Crystal & Symmetry & System & observed & Method & Remark & Result \\
\hline
orthorhombic ZrSnH₃ & No. 63 & - & - & TPSS & - & density of states within about 0.4 eV of the Fermi energy 0.196 states/eV per atom \\
cubic ruthenium diselenide & - & (001) facet, 11.9-Å-thick slab & - & HSE06@PBE & - & theoretical direct band gap 1.190 eV \\
orthorhombic W₂Se₃Te & No. 31 & - & - & PBE+D3(BJ) & - & E_form -0.43 eV per atom \\
aluminium antimonide (AlSb) & - & (110) facet, 10.8-Å-thick slab & - & MACE-MPA-0+D3(BJ) (machine-learned potential) & - & specific surface energy 0.75 J m⁻² \\
t-zirconium(IV) oxide & - & (100) facet, 5.4-Å-thick slab & bulk ZrO2 (tetragonal, P42/nmc): band gap 5.8 eV & HSE06@PBE & - & theoretical energy band gap 4.41 eV \\
tetragonal RhCuAl₄ & No. 97 & lithium at the copper position, 1 in every 4 substituted & - & DFT-PBE & - & density of states within about 0.4 eV of the Fermi energy 0.410 states/eV per atom \\
indium monoantimonide (InSb) & - & (110)-oriented slab, ca. 9 Å thick, outermost antimony exchanged for phosphorus & - & DFT-PBEsol & - & ionization energy 4.85 eV \\
cubic ScIn₃N₄ & No. 221 & - & - & PET-OMAD-S (machine-learned potential) & - & arithmetic mean of the Voigt and Reuss shear moduli 107.9 GPa; Hill Young's modulus EH 270.5 GPa; E_mix (ref. InN and ScN, both Fm3̄m) 56.27 meV per atom; Poisson's ratio (Hill) 0.254; longitudinal wave velocity of the polycrystalline aggregate 6.586 km/s; vt (polycrystal) 3.784 km/s \\
rhombohedral SnGeSTe & No. 160 & indium at the germanium position, 1 in every 7 substituted & - & rev-vdW-DF2 & doubtful & substitutional energy -0.02 eV \\
Al6P3Sb2As & Pm & - & - & DFT-PBE & doubtful & directionally averaged hole effective mass (harmonic mean) 0.265 mₑ \\
Ta2Si & I4/mcm & neutral Si vacancy, 24-atom cell, Si-rich & - & DFT-PBE & doubtful: it includes the strain energy of another functional's geometry & E_f 2.95 eV \\
monoclinic Si₅Ge₃Sn₂ & No. 8 & - & - & DFT-HSE06 & - & theoretical electronic gap between occupied and empty levels 0.056 eV \\
orthorhombic W₅Mo & No. 65 & (010) facet, 4.5-Å-thick slab & - & DFT-r2SCAN & - & avg. NN distance rNN 2.604 angstrom; film thickness t from the outermost nuclear positions 2.151 angstrom; minimum atomic pair distance r_min 2.537 angstrom \\
rhombohedral Ga₅AlAs₆ & No. 146 & neutral aluminum on the arsenic site (site 4 of 4), 24-atom supercell, referenced to the pure elements & - & PET-OMat-S+D3(BJ) (machine-learned potential) & - & E_f 2.65 eV \\
tetragonal sodium iron arsenide (NaFeAs) & No. 129 & (100) facet, 5.8-Å-thick slab & - & DFT (LDA) & doubtful & density of states within about 0.2 eV of the Fermi energy 1.161 states/eV per atom \\
orthorhombic Cs₃BrI₂ & No. 65 & (100) facet, 12.6-Å-thick slab & - & MACE-MPA-0 (machine-learned potential) & - & specific surface energy 0.14 J m⁻² \\
eta-AuSn4 & Ccce & (001) surface, 10.0 Å film & - & DFT-PBE & - & specific surface energy 0.41 J m⁻² \\
trigonal SrAlSnH & No. 156 & (112̄0) facet, 8.9-Å-thick slab & - & DFT-r2SCAN & - & specific surface energy 0.81 J m⁻² \\
monoclinic WMoIn₂As₂ & No. 12 & (010) facet, 8.3-Å-thick slab & - & DFT-PBEsol & - & avg. NN distance rNN 2.612 angstrom; film thickness t from the outermost nuclear positions 8.212 angstrom; minimum atomic pair distance r_min 2.475 angstrom \\
cubic indium mononitride & - & (110) facet, 5.3-Å-thick slab & - & DFT-HSE06 & - & ionization energy 5.80 eV \\
CuGaS2 & R-3m & neutral O interstitial, 28-atom cell & - & DFT (LDA) & - & density of states within about 0.4 eV of the Fermi energy 0.196 states/eV per atom \\
hexagonal zirconium(III) nitride (ZrN) & No. 194 & (101̄0) facet, 11.0-Å-thick slab & ZrN (Fm-3m): work function 3.9 eV & DFT-PBE & - & work function φ 3.94 eV \\
rhombohedral MgTiNi₂Bi₂ & No. 160 & - & - & PW91 & doubtful: it includes the strain energy of another functional's geometry & E_form -0.29 eV per atom \\
Li4NF & I41/a & (001) surface, 7.4 Å film & - & PBEsol+D3 & - & ionization energy 2.07 eV \\